Calculations on gaseous HfF4(OMe2)⁻ (doublet, anion of: (dimethyl ether)tetrafluorohafnium) with ωB97X-D3(BJ) (remark: the ion is at best metastable) yield a highest F Hirshfeld spin population of 0.02 and a Hirshfeld spin population on the dimethyl ether ligand of 0.04.
Calculations on gaseous RuF3(NH2)⁺ (doublet, cation of: amidotrifluororuthenium) with ωB97X-D3(BJ) yield a highest F Hirshfeld spin population of 0.10 and a Hirshfeld spin density on the amido ligand of 0.03.